Calculated properties

Within PBE, ScGaZnO4 (No. 160) ([11-20] axis strained by -4.5%, remaining dimensions unchanged) is found to have an average electron effective mass of 0.34 m0.

InGaO3 (No. 8) was studied in PBE, where its average electron effective mass equals 0.16 m0.

Within PW91, CuPt-ordered In0.5Al0.5P (No. 160) ((0001)-plane biaxial strain: -2.4%) is found to have an average electron effective mass of 0.30 m0.

Within PBEsol, Y2CdSe4 (No. 156) (under 1 GPa) is found to have an average electron effective mass of 0.75 m0.